First-principles data

Within DFT-r2SCAN, LaNi2Al2 (P4/nmm, #129) is found to have a states at the Fermi level of 0.75 per eV per atom. ZrCu2Ga3 (Cmmm, #65) was studied in DFT-r2SCAN, where its states at the Fermi level equals 0.32 per eV per atom.